bare α-Al2O3(1-102), S atom (in SH; bonded to H, and to Al of the surface; accepting an H bond from O) of reacted H2S (split into SH (on Al) and H (on O)), coverage 0.82 per nm²
functional: PBEsol ΔSCF on r2SCAN+rVV10 geometries
remark: not checked against measurements; other products may be lower
core-level S 2p3/2 binding-energy shift (relative to S bonded to 2 H in gaseous H2S): -3.08 eV

reaction Ru(Me-amd)(CO)* → Ru(Me-amd)* + CO* on Al/Ru-terminated RuAl(110), Me-amd: N,N'-dimethylacetamidinate
functional: optB88-vdW//rev-vdW-DF2
remark: the same calculation in rev-vdW-DF2 missed its lab check
activation barrier from the adsorbed reactant: 0.55 eV

Bi monomer at a close-packed step on Nb(110)
functional: DFT (PBEsol)
remark: the same calculation in r2SCAN+rVV10 missed its lab check on barriers
hopping barrier on the upper terrace: 0.283 eV
hopping barrier along the step's foot: 0.472 eV
barrier for descending the step by a hop, from its upper edge: 0.976 eV
Ehrlich-Schwoebel barrier by a hop (descent saddle less terrace saddle): 0.736 eV
barrier for descending the step by exchange, from its upper edge: 0.826 eV
Ehrlich-Schwoebel barrier by exchange (descent saddle less terrace saddle): 0.585 eV

Si(100)(2×1)-Cl, one Cl atop each dimer atom, etch step (*Si)SiCl3 + Br(g) → *Si• + SiBrCl3(g) (Br• breaking the last Si-Si back bond; once the site has reacted with 2 Cl2), surface unit cell of 1.18 nm²
functional: HSE06-D3(BJ)//r2SCAN+rVV10
remark: not checked against measurements; includes the strain of a crowded layer; its electronic state is in doubt; without the halogen atom's spin-orbit coupling
reaction energy (from the separated reactants to the adsorbed products, before desorption): -3.99 eV

shorted metal-ferroelectric-metal structure of Pca2_1 Hf0.5Zr0.5O2(001) with Ti-terminated TiN(111) as top and bottom electrodes, 8 cation planes thick, ordered alloy, rock-salt TiN strained to fit the film, abrupt single-domain model, polarization counted from cubic fluorite, with Ta in place of all the outermost cations and 1/2 O added for each outermost cation at its top interface, polarized toward the top interface
functional: spin-polarized r2SCAN+rVV10 on geometries relaxed without spin
remark: the same calculation in HSE06 missed its lab check
electron barrier (interface that the polarization points away from): 0.88 eV
electron barrier (interface that the polarization points toward): 1.16 eV
hole barrier (interface that the polarization points away from): 3.73 eV
hole barrier (interface that the polarization points toward): 3.44 eV

CHf in #225, cleavage along the (110) plane, cleavage across an interplanar gap of 1.64 Å, exposing Hf and C atoms on each side
functional: PBEsol on rescaled r2SCAN geometries
remark: not checked against measurements
relaxed work of separation (both faces together, in the 1×1 cell): 7.82 J/m²
rigid work of separation (both faces together, unrelaxed): 8.36 J/m²
peak traction (in rigid separation, estimated at r2SCAN's peak opening): 50.7 GPa

polar orthorhombic (Pca21) Hf0.25Zr0.75O2 with Ca on 6.25% of the cation sites and compensating vacancies on 3.12% of the O sites, at zero stress, one Zr23Hf7Ca2O62 SQS realization, spatially uniform switching, roles of polar and spacer layers exchanged
functional: r2SCAN meta-GGA
remark: the same calculation in r2SCAN+rVV10 missed its lab check; real films switch at far lower fields
intrinsic coercive field from the path's steepest slope (forward): 7.0 MV/cm
intrinsic coercive field from the path's steepest slope (backward): 2.8 MV/cm

BiSbTe3 in #10, Zn replacing Sb, chemically ordered alloy, growth conditions giving the lowest formation energy, Δμ(Zn) = -1.07 eV, Δμ(Sb) = -0.33 eV with respect to elemental Zn and Sb
functional: r2SCAN+rVV10 with HSE06 band edges
remark: an unsure finite-size correction; not checked against measurements
formation energy with Fermi level at valence band top (charge +1): 1.31 eV
formation energy with Fermi level at valence band top (charge -1): 0.75 eV
formation energy with Fermi level in mid gap: 0.45 eV

amorphous Ga-Zn oxide (Ga:Zn = 2:1), Ga atom (bonded to 4 O; 3.26 Å from the defect) at an O vacancy holding one H (charge -1; as H on metal; the missing O was bonded to 2 Ga and 1 Zn; nearest metals Ga at 1.8 Å, Ga at 1.9 Å, Ga at 3.1 Å, Ga at 3.1 Å and Zn at 3.3 Å)
functional: LAK on r2SCAN geometries
remark: such values missed their lab check; a learned potential made the glass; metals trap two of the electrons; the sign means little, as η is near 1
quadrupole coupling C_Q of ⁷¹Ga: 10.6 MHz

BN in #216, interstitial Hf atom, in the energetically most favorable arrangement on its migration route
functional: HSE06 hybrid DFT
remark: not checked against measurements
relaxation volume (charge +2, Fermi level at the valence band top): 26.6 Å³
relaxation volume (charge +2, Fermi level at the conduction band bottom): 27.7 Å³

α-CaF2, interstitial Au atom
functional: r2SCAN with HSE06 band edges
remark: a lower state may be missing; the guest may have taken a host atom's site; spin-orbit coupling matters here, and is left out; less sure for a partly filled d or f shell; the host's gap may be too narrow
transition level above valence band (+2/+1): 2.23 eV
transition level below conduction band (+2/+1): 7.21 eV
transition level above valence band (+1/-1): 5.71 eV
transition level below conduction band (+1/-1): 3.73 eV

ZnO(10-10) (wurtzite), hydroxylated, with 3.0 terminal OH/nm², 3.0 bridging OH/nm² and 3.0 H2O/nm², Ti atom (in C9H21O3Ti; bonded to 3 O, and to O of the surface) of the adsorbed product of the step O-H* + Ti(OiPr)4 → O-Ti(OiPr)3* + iPrOH, 0.75 nm⁻² coverage
functional: PBEsol ΔSCF on r2SCAN+rVV10 geometries
remark: its lab check passed, but had no case like this; its calibration, in a metal, may not carry over; the product may have lower forms; less sure, as electrons probably drifted into a level that the hole pulls down; less sure for a transition metal in a compound
core-level Ti 2p3/2 binding energy (from the vacuum level of the adsorbate-free surface, calibrated to one measured line): 460.96 eV

bare rutile TiO2(110), F atom (in F4Mo; bonded to Mo; F-Mo 1.85 Å; one of 2 alike) of reacted MoF6 (split into F4MoO (with O from the slab, on O and Ti) and 2 × F (on Ti)), coverage 0.87 per nm²
functional: PBEsol ΔSCF on r2SCAN+rVV10 geometries
remark: its lab check passed, but had no case like this; other products may be lower
core-level F 1s binding energy (from the vacuum level of the adsorbate-free surface, calibrated to one measured line): 690.09 eV

single bismuth atom on the (0001) face of titanium
functional: RPBE
remark: the same calculation in r2SCAN+rVV10 missed its lab check on barriers
hopping diffusion barrier in the easiest direction: 0.050 eV

H2O2/GaN(0001) with OH and H2O on the top-layer Ga atoms in a 3:1 ratio, molecular adsorbate, areal density 0.95 nm⁻²
functional: r2SCAN+rVV10
remark: the slab has an unscreened polarization field; the surface is metastable, as it has a lower form; at best metastable, as a reacted form is lower in r2SCAN+rVV10
deformation energy of the surface: 0.63 eV
deformation energy of the adsorbate: 0.22 eV
interaction energy of the deformed adsorbate and surface: -1.74 eV
nonlocal dispersion term of the adsorption energy: -0.15 eV
zero-point energy change on adsorption: 0.09 eV
highest harmonic wavenumber of the adsorbate: 3301 cm-1

bare Rh(111), band of the up-and-down vibration of H bonded to three Rh (mixed with the in-plane vibration of H bonded to three Rh; one mode per cell) at the reacting site after the step SiH2Cl* → SiH2* + Cl* (earlier: SiH2Cl2 dissociates at its bond to Cl), 1.0 nm² cell
functional: r2SCAN+rVV10
remark: such values missed their lab check in r2SCAN+rVV10; the product may have lower forms
harmonic wavenumber: 1374 cm-1
harmonic wavenumber with D in place of H: 975 cm-1

w-AlN with 25% of the cation sites occupied by Mg and 25% by Hf (dopants filling adjacent c-planes in sequence), no external stress, supercell composition Al24Mg12Hf12N48
functional: HSE06 hybrid DFT
longitudinal sound speed along c at open circuit: 7.00 km/s

silicon nitride wet-etch step in which aqueous H3O⁺ breaks the Si-N bond of the model cluster Si(OH)3-NHSiH3 by acid hydrolysis, microsolvated with 1 extra H2O, 1 mol·L⁻¹ etchant, associative (via adduct)
functional: DLPNO-CCSD(T)/CBS//B3LYP-D4 plus ωB97M-V/SMD solvation
remark: this method missed its lab check; with so few waters the barrier may be far off; ωB97M-V's Si-N barriers are far below those from measured etch rates
Gibbs energy barrier at 25 °C (largest rise from the reactants or any minimum reached first): 26.6 kJ/mol
log10 of the Eyring rate per bond in s⁻¹ (25 °C, 1 mol/L of etchant): 8.1

amorphous 1:3:2 indium-gallium-zinc oxide, Zn atom (bonded to 4 O; 3.50 Å from the defect) (the higher in shift of 2 such) at an O vacancy with one H 3.8 Å away (charge -1; as H on metal; the missing O was bonded to 3 Ga; the metals nearest to the vacant site are Ga at 1.4 Å, In at 2.1 Å, Zn at 2.4 Å, Ga at 3.3 Å and Ga at 3.4 Å)
functional: r2SCAN meta-GGA
remark: not checked against measurements; a learned potential made the glass; metals trap two of the electrons, and in HSE06 such forms are almost never as stable as charge +1; without the cell's charged background, about 0.2 eV higher per unit of positive charge; with the core hole its sign may differ
initial-state Zn 1s binding-energy shift (relative to its element's mean in the defect-free film): 0.53 eV
initial-state Zn 1s binding-energy shift (relative to the same atom without the defect): 0.04 eV

(Ca, Hf) co-doped layered hexagonal AlN with 16.7% Ca and 16.7% Hf on the cation sites, layers held flat, lattice-matched in plane to wurtzite (0001), biaxially strained by 0%, one SQS supercell (Al32Ca8Hf8N48)
functional: DFT (PBEsol)
remark: not checked against measurements
lattice constant a: 3.303 Å
lattice constant c: 4.612 Å

amorphous 3:1:1 indium-gallium-zinc oxide, O atom (bonded to 2 In, 1 Ga and 1 Zn; 3.06 Å from the defect) at an O vacancy holding one H (charge -1; as H on metal; the missing O was bonded to 2 In and 2 Zn; nearest metals Zn at 1.7 Å, In at 2.2 Å, Zn at 2.3 Å, In at 2.6 Å and Zn at 3.7 Å)
functional: r2SCAN meta-GGA
remark: such values missed their lab check; a learned potential made the glass; it may ionize in a larger cell; metals trap two of the electrons, and in HSE06 such forms are almost never as stable as charge +1
quadrupole coupling C_Q of ¹⁷O: -1.06 MHz
field-gradient asymmetry η: 0.08

Co in #225, pair of carbon and hydrogen interstitials, 108-site supercell, C–H distance 4.98 Å, no shared host neighbors, C coordinated by 6 Co and H by 6 Co
functional: r2SCAN meta-GGA
change in the relaxation volume on pairing: 0.0 Å³
largest displacement of a host atom: 0.11 Å
Bader charge of C: -0.95 e
shortest C-Co distance: 1.86 Å
Bader charge of H: -0.33 e
shortest H-Co distance: 1.79 Å

Ga substituting for Si near the Si3N4/GaN interfaces on both polar faces, 2.8 Å into the amorphous Si3N4 from interface 2, the N face, (000-1), of GaN against Si3N4, at a site bonded to 4 N
functional: HSE06 hybrid DFT
remark: one site in one model; the glass itself may hold the carrier; this method missed its lab check
vertical level above valence band of GaN (charge 0 to -1): 1.79 eV
relaxation energy after the vertical transition (charge 0 to -1): 0.92 eV
mass-weighted displacement ΔQ between the charge states (0/-1): 2.0 amu^½ Å

AlPt in #198, freestanding (100) thin film (t = 0.73 nm), 6 atomic layers thick, Al/Pt termination on both sides, each cut 0.92 Å above the adjacent Al/Pt layer, ordered N adsorption on the top side at a coverage of 4.2 atoms/nm²
functional: RPBE on rescaled r2SCAN geometries
density of states at the Fermi level (per atom of the conductor): 0.322 states/(eV atom)

substitutional Al on an In site near the amorphous Al2O3/amorphous In3GaZn2O8 interface, z = 0.1 Å into amorphous Al2O3, with z = 0 at interface 1
functional: HISS
remark: one site in one model; a metastable level in HSE06; involves a charge at which the stack's own anions bond to each other; the same calculation in HSE06 missed its lab check
transition level above valence band of amorphous In3GaZn2O8 (+2/+1): 1.81 eV

Bi_3 adsorbed on the (2×1) O/Mo(110) surface with 0.50 ML O in triply coordinated sites, lowest-energy 3D or upright configuration
functional: r2SCAN+rVV10
shortest Bi-Bi distance within the cluster: 2.84 Å
shortest distance to a surface O atom: 2.40 Å
net Bader charge on the cluster: 0.50 e
net Hirshfeld spin moment on the cluster: 0.0 μB
adhesion energy against the free cluster frozen in this shape (positive if bound): 2.23 eV

breaking of the Si-O bond in a cluster model of SiO2, Si(OH)F2-OSiH3, on reaction with H3PO4 in the aqueous phase, microsolvated with 1 extra H2O, 1 mol·L⁻¹ etchant, associative (via adduct)
functional: ωB97M-V/C-PCM//B3LYP-D4
remark: this method missed its lab check
Gibbs energy barrier at 25 °C (largest rise from the reactants or any minimum reached first): 59.9 kJ/mol
log10 of the Eyring rate per bond in s⁻¹ (25 °C, 1 mol/L of etchant): 2.3

amorphous In-Zn oxide (In:Zn = 2:1), In atom (bonded to 5 O; 3.42 Å from the defect) at interstitial H (charge -1; as H on metal; nearest metals In at 1.9 Å, In at 1.9 Å, In at 2.5 Å, In at 3.1 Å and In at 3.4 Å)
functional: r2SCAN meta-GGA
remark: such values missed their lab check, which had only other elements; a learned potential made the glass; the structure isn't a minimum in HSE06; usually not the lowest form at this charge; includes a lasting rearrangement of the glass
quadrupole coupling C_Q of ¹¹⁵In: -130 MHz
field-gradient asymmetry η: 0.61

amorphous In-Zn oxide (In:Zn = 5:1), O atom (of a hydroxyl; neighbours In at 2.22 Å (which has 5 O), In at 2.26 Å (5 O), In at 2.27 Å (6 O); H at 1.002 Å; 1.0 Å from the defect) at interstitial H (charge +1; as a hydroxyl; nearest metals In at 2.5 Å, In at 2.6 Å, In at 2.7 Å, In at 2.8 Å and Zn at 2.9 Å)
functional: HSE06 ΔSCF on r2SCAN geometries
remark: a learned potential made the glass; without the cell's charged background, about 0.2 eV higher per unit of positive charge
core-level O 1s binding-energy shift (relative to its element's mean in the defect-free film): 1.34 eV

the gas-phase dissociative electron attachment e⁻ + Si2Br6 → SiBr3SiBr2⁻ + Br, parent molecule: hexabromodisilane
functional: CCSD(T)//ωB97X-D3(BJ)
remark: not checked against measurements
thermochemical threshold energy at 0 K: 0.42 eV

amorphous In-Ga mixed oxide with a molar In-to-Ga ratio of 1:2, O atom (bonded to 2 In and 1 Ga; 3.33 Å from the defect) at an O vacancy (charge +2; the missing O was bonded to 1 In and 2 Ga; nearest metals In at 2.4 Å, Ga at 2.5 Å, Ga at 2.6 Å, Ga at 2.8 Å and Ga at 3.2 Å)
functional: r2SCAN meta-GGA
remark: such values missed their lab check; a learned potential made the glass; includes a lasting rearrangement of the glass
quadrupole coupling C_Q of ¹⁷O: 4.62 MHz
field-gradient asymmetry η: 0.74

SiH3SiH2 on the Si-terminated tetragonal MoSi2(112) surface at an initial Cl coverage of 4.8 atoms/nm², 1.24 nm² surface supercell
functional: RPBE//rev-vdW-DF2
remark: the same calculation in rev-vdW-DF2 missed its lab check on clean surfaces; the surface itself rearranges; the layer rearranges into a higher form than its reference, and a lower one may exist
formation energy (against SiH4(g) and H2(g)): 0.79 eV
change in adsorption energy from the clean surface (positive if weaker): 1.16 eV